Simulation summary

one Ir atom in Rh(110) (substitutional site, top surface layer)
functional: RPBE on rescaled rev-vdW-DF2 geometries
remark: the same calculation in rev-vdW-DF2 missed its lab check on pure metals
formation energy of substitutional Ir on the Rh site (referenced to the elemental solids): 0.26 eV
seg. energy (ref. like site at depth 5.2 Å, negative favors this site): 0.32 eV

one iodine atom incorporated on the silicon sublattice of TiSi at 3.4 Å below the Si/Ti-terminated (210) face, axes b < c < a
functional: rev-vdW-DF2
remark: this method missed its lab check on pure metals
I_Si defect formation energy with chemical potentials fixed by gas-phase HI minus ½ H₂ for I and the elemental solid for Si: 3.64 eV
seg. energy (ref. like site at depth 5.0 Å, negative favors this site): 0.04 eV

one Rh atom filling a monovacancy 4.2 Å beneath the Ru(0001) surface
functional: BEEF-vdW on rescaled rev-vdW-DF2 geometries
remark: the same calculation in rev-vdW-DF2 missed its lab check on pure metals
formation energy of substitutional Rh on the Ru site (referenced to the elemental solids): -0.03 eV

Al-terminated NiAl(100) with one Al atom in the surface plane replaced by As
functional: RPBE on rescaled rev-vdW-DF2 geometries
remark: the same calculation in rev-vdW-DF2 missed its lab check on pure metals; the clean slab may be magnetic; metastable, as the impurity lies lower away from the site
As-on-Al defect formation energy E_f (chemical potentials: gas-phase AsH₃ − 3/2 H₂ for As, elemental solid for Al): -0.47 eV

Mo in place of one Ru atom 4.2 Å below the Al/Ru-terminated RuAl(110) surface
functional: r²SCAN+rVV10 on rescaled rev-vdW-DF2 geometries
remark: the same calculation in rev-vdW-DF2 missed its lab check on pure metals; the slab may have a lower magnetic state
formation energy of substitutional Mo on the Ru site (referenced to the elemental solids): 1.13 eV

Ag substituting for one Ti atom 0.2 Å below the (100) surface of TiN, Ag relaxes off the site
functional: RPBE on rescaled rev-vdW-DF2 geometries
remark: the same calculation in rev-vdW-DF2 missed its lab check on pure metals
formation energy of substitutional Ag on the Ti site (referenced to the elemental solids): 4.32 eV
seg. energy (ref. like site at depth 4.2 Å, negative favors this site): -2.21 eV

Ni in place of one Si atom 0.5 Å below the Si/Ti-terminated C54-TiSi2(131) surface, axes a < b < c, Ni relaxes off the site
functional: BEEF-vdW on rescaled rev-vdW-DF2 geometries
remark: the same calculation in rev-vdW-DF2 missed its lab check on pure metals; metastable, as a structure with a displaced host atom lies lower
ΔE_subst with ferromagnetic Ni(s) as source and Si(s) as sink: 0.40 eV
seg. energy (ref. like site at depth 4.6 Å, negative favors this site): -0.73 eV